DFT results

With r2SCAN meta-GGA, we obtain for an O atom (bonded to 1 In and 2 Ga; to 2 In and 2 Ga without the defect; 2.86 Å from the defect) at an O vacancy holding two H (charge 0; as two H on metals; the missing O was bonded to 2 In and 2 Zn; nearest metals Zn at 2.1 Å, In at 2.2 Å, Zn at 2.6 Å, In at 3.2 Å and Ga at 3.4 Å) in a-InGaZnO4 at a low density of 5.24 g/cm³ (remark: not checked against measurements; a learned potential made the glass; includes a lasting rearrangement of the glass; with the core hole its sign may differ) an initial-state O 1s binding-energy shift (relative to its element's mean in the defect-free film) of 0.32 eV and an initial-state O 1s binding-energy shift (relative to the same atom without the defect) of -0.24 eV.